DFT results

| Formula | System | Functional | Remark | PE vs. resting slab + distant projectile [eV] |
|---|---|---|---|---|
| bare anatase TiO2(101) | one impact of a neutral 25 eV Ar atom, perpendicular incidence, aimed 0.1 Å off the highest Ti atom, path 1.58 Å from O (at the top) and 0.10 Å from Ti (0.9 Å below the top), substrate at 0 K, at maximum force on the projectile | RPBE on r²SCAN geometries | not checked against measurements; one trajectory, not a mean | 16.26 |
| α-quartz (SiO2) (0001) with 9.7 geminal silanols per nm² and 2.8 per nm² of added HF | one impact of a neutral 50 eV Ar atom, incident along the normal, on a line that passes 1.49 Å from H 2.4 Å above the top and 1.65 Å from O 1.6 Å above the top, slab at 0 K, at the moment of the greatest force on the projectile | r²SCAN | not checked against measurements; one trajectory, not a mean | 17.77 |
| free monolayer of h-BN | one impact of a neutral 25 eV H atom, incident along the normal, on a line that passes 0.71 Å from B at the top and 0.73 Å from N at the top, slab at 0 K, at the moment of the greatest force on the projectile | PBEsol on r²SCAN geometries | not checked against measurements; one trajectory, not a mean | 10.21 |
| monolayer WS2 | one impact of a neutral 15 eV Ar atom, θin = 0°, aimed 0.1 Å from the topmost atom, here S, along a line 0.10 Å from S in the top level and 1.73 Å from W 1.6 Å below the top level, surface at 0 K, at peak projectile force | PBEsol on r²SCAN geometries | not checked against measurements; one trajectory, not a mean | 7.20 |
| pristine (100) facet of TiN | one impact of a neutral 50 eV Ar atom, incident at 75° from the normal, on a line that passes 1.63 Å from N at the top and 1.45 Å from Ti 0.2 Å below the top, slab at 0 K, at the moment of the greatest force on the projectile | r²SCAN | not checked against measurements; one trajectory, not a mean | 3.57 |
| (100)-oriented Si slab with a 2×1 reconstruction and every dimer atom singly terminated by Br | one impact of a neutral 25 eV Cl atom, perpendicular incidence, path 0.93 Å from Br lying 2.1 Å above the top and 0.70 Å from Si lying at the top itself, slab temperature 0 K, at the time of largest force on the projectile | r²SCAN+rVV10 on r²SCAN geometries | not checked against measurements; one trajectory, not a mean | 10.76 |
| reconstructed β-Si3N4(0001) surface, free of adsorbates | one impact of a neutral 25 eV Ar atom, perpendicular impact, aimed 1.78 Å laterally from a N atom 0.8 Å beneath the top and 0.46 Å from a Si atom 1.9 Å beneath the top, 0 K slab, at the instant of greatest force on the projectile | r²SCAN | not checked against measurements; one trajectory, not a mean | 14.28 |
| fluorinated monoclinic HfO2(-111), with 18.3 F per nm², after adding 3.1 HF per nm² | one impact of a neutral 25 eV Ar atom, normal incidence, impact parameter 1.60 Å to F (2.5 Å below the top) and 0.76 Å to another F (3.6 Å below the top), slab at 0 K, at the instant of peak force on the projectile | r²SCAN+rVV10 on r²SCAN geometries | not checked against measurements; one trajectory, not a mean | 8.83 |